Simulation summary

A Ga atom (with a share of the trapped electrons; neighbours O at 1.86, 1.90 and 1.95 Å; nearest metal Zn at 2.40 Å; 4.0 Å from the defect) at interstitial H (charge -1; as a hydroxyl; nearest metals Zn at 2.4 Å, Ga at 2.4 Å, Zn at 2.4 Å, Zn at 2.6 Å and Ga at 3.2 Å) in amorphous oxide of Ga and Zn in the atomic ratio 1:1 was studied in DFT (r2SCAN) (remark: not checked against measurements; a learned potential made the glass; metals trap two of the electrons; includes a lasting rearrangement of the glass; without the cell's charged background, about 0.2 eV higher per unit of positive charge; with the core hole its sign may differ), where its initial-state chemical shift of the Ga 1s binding energy from its mean in the defect-free film equals -0.21 eV and its change in the atom's initial-state Ga 1s binding energy on introducing the defect equals -0.64 eV.